[transition-state theory on PBEsol] C adatom on Rh(110) (remark: the same calculation in r2SCAN+rVV10 missed its lab check on barriers): surface-diffusion hop rate per path, second-lowest-barrier direction, 25 °C = 0.00023 s⁻¹, surface-diffusion hop rate per path, second-lowest-barrier direction, 100 °C = 0.50 s⁻¹, surface-diffusion hop rate per path, second-lowest-barrier direction, 250 °C = 3200 s⁻¹, surface-diffusion hop rate per path, second-lowest-barrier direction, 400 °C = 410000 s⁻¹
[r2SCAN] amorphous In-Ga-Zn-O (In:Ga:Zn = 5:1:6), metal with a share of the trapped electrons at an O vacancy holding one H (charge -1; with two electrons trapped on metals) (remark: such values missed their lab check, which had only other elements; a learned potential made the glass; most sites may ionize in a larger cell; some sites aren't minima in HSE06; some sites include a lasting rearrangement of the glass; most sites are probably less stable than at charge +1): average magnitude of C_Q = e²qQ/h for ¹¹⁵In over 29 sites where the species is In = 263 MHz, minimum magnitude of the ¹¹⁵In quadrupolar coupling constant C_Q over 29 In sites = 88 MHz, highest absolute value of C_Q(¹¹⁵In) across 29 sites occupied by indium = 561 MHz, 1σ dispersion in the magnitude of C_Q (e²qQ/h) for ¹¹⁵In over 29 indium sites = 93 MHz, average magnitude of C_Q = e²qQ/h for ¹¹⁵In over the 10 sites with In–O coordination number 3 = 325 MHz, size of the quadrupole coupling C_Q of ¹¹⁵In, mean over the 5 sites where it's bonded to 3 O and 1 H = 267 MHz
[rev-vdW-DF2] a 5-atom Bi cluster on monolayer WS2, lowest form found, unreacted with the surface (remark: the same calculation in r2SCAN+rVV10 missed its lab check): E_b/n relative to isolated adatoms (positive = attractive) = 1.95 eV, energy cost of splitting off one atom as an isolated adatom = 1.45 eV, binding energy per atom relative to free atoms (positive = bound) = 2.28 eV, energy cost of dividing into two surface-bound clusters with 3 and 2 atoms = 2.15 eV
[r2SCAN] IrO2 (space group P4_2/mnm, No. 136), Co incorporated on the O sublattice (Co_O), rich limits from the elemental reference phases or the onset of spontaneous vacancy formation, neglecting secondary compound phases (remark: not checked against measurements): defect formation energy of dissolved Co, Ir-rich chemical potentials, bulk Co reference = 3.12 eV, defect formation energy of dissolved Co, O-rich chemical potentials, bulk Co reference = 4.55 eV
[r²SCAN+rVV10//rev-vdW-DF2] surface reaction SiH2I2_ad → SiHI2_ad + H_ad on Si-terminated CoSi2(111) in the presence of 6.3 coadsorbed I per nm², surface cell area 1.12 nm² (remark: the same calculation in rev-vdW-DF2 missed its lab check on clean surfaces' barriers; the layer rearranges into a lower form than its reference; the layer has a lower arrangement that the search missed): reverse reaction barrier with respect to separately adsorbed products = 1.11 eV
[PBEsol] Zn diffusion along the Σ9 (114)[1-10] symmetric tilt grain boundary in bcc Mo (remark: the same calculation in r2SCAN missed its lab check): substitutional Zn energy relative to the most stable Zn site there = 0.00 eV, ΔE(Zn_Mo–V_Mo) vs. the lowest-energy Zn configuration there = 1.51 eV, interstitial or interstitialcy Zn defect energy, with the most stable Zn state there as zero = 1.05 eV
[DD-PBE0 on HSE06 geometries] 4H-SiC (space group P63mc), interstitial Pt, 4H polytype, charge +1, spin 1/2, about C1 symmetry, nucleus: Pt with 3 C at 1.93 to 2.18 Å and 4 Si at 2.14 to 2.53 Å, part of the defect, 1.93 Å from the atom with the most spin: Voronoi spin population of the atom = 0.152 electrons
[rev-vdW-DF2] hydroxylated (0001) face of La2O3 in the hexagonal phase with an areal density of 10.0 OH per nm², band of the bend of OH bonded to Hf and two La (the 2nd highest in wavenumber of 4 such; one mode per cell) at the reacting site after the step O-HfCl3* + H2O → O-HfCl2(OH)* + HCl (earlier: HfCl4 binds at O-H and loses Cl as HCl), cell area 1.2 nm² (remark: such values missed their lab check in r2SCAN+rVV10; one of several forms of this termination; the product may have lower forms): harmonic vibrational frequency = 788 cm⁻¹